First-principles data

triclinic Sb₂TeSe₃ (#1) by r2SCAN+rVV10 => ΔEf -0.18 eV/atom
monoclinic Al₃W (#12) by r²SCAN => ΔEf -0.20 eV/atom
trigonal Hf₉Rb₂N₁₂ (#157) by r²SCAN => ΔEf -1.69 eV/atom
rhombohedral Cu₂ZrScAs₃ (#160) by r²SCAN => ΔEf -0.86 eV/atom
trigonal MnZnTeO₆ (#163) by r2SCAN+U => ΔEf -1.53 eV/atom
monoclinic AlGa₅Ta₂ (#4) by r²SCAN => ΔEf -0.25 eV/atom
triclinic V₁₀S₂₁ (#2) by r2SCAN+rVV10 => ΔEf -1.00 eV/atom
CsPt4InSn4 (P-6m2) by r2SCAN+rVV10 => ΔEf -0.48 eV/atom
cubic DyNaO₂ (#227) by r2SCAN+rVV10 => ΔEf -3.11 eV/atom
cubic FeNaRbCsF₆ (#216) by r2SCAN+U => ΔEf -2.96 eV/atom
orthorhombic AgLa₃Sb₂Te₂ (#24) by r2SCAN+rVV10 => ΔEf -1.37 eV/atom
tetragonal Cu₂MgSi₂ (#139) by PBEsol => ΔEf -0.12 eV/atom
Lu2Y5N6F2 (R-3m) by r2SCAN+rVV10 => ΔEf -2.45 eV/atom
orthorhombic GaLa₂Se (#63) by r²SCAN => ΔEf -1.47 eV/atom
rhombohedral TaLiO₂ (#160) by PBEsol => ΔEf -2.44 eV/atom
trigonal Bi₂Sn₁₂CdIr₁₁Ni₂ (#164) by r²SCAN => ΔEf -0.18 eV/atom
tetragonal LaBa₂₄O₂₅ (#87) by r²SCAN => ΔEf -2.78 eV/atom
Nb3Te4Se2 (C2/m) by rev-vdW-DF2 => ΔEf -0.56 eV/atom
tetragonal MnCu₂SrN₂ (#129) by r²SCAN => ΔEf -0.39 eV/atom
monoclinic Cd₂Pd₄TiHfMg₂ (#12) by r²SCAN => ΔEf -0.54 eV/atom
monoclinic MgK₂P₂S₆ (#14) by r2SCAN+rVV10 => ΔEf -1.02 eV/atom
tetragonal AlOs₂Fe₂Ti₂Sb (#115) by r²SCAN => ΔEf -0.36 eV/atom
hexagonal Ni₉Fe₃Mg₂P₇ (#174) by r²SCAN => ΔEf -0.54 eV/atom
Cs2AgGe3Sb (P213) by r²SCAN => ΔEf -0.21 eV/atom